First-principles data

silicon-doped Hf0.25Zr0.75O2, antipolar orthorhombic phase (Pbca), dopant concentration 6.25% of cation sites, zero stress, one Zr23Hf7Si2O64 special quasirandom structure (SQS)
functional: r²SCAN+rVV10
mean q_B(Si): 3.27 e
mean q_B(Zr): 2.69 e
mean q_B(Hf): 2.73 e
mean q_B(O): -1.37 e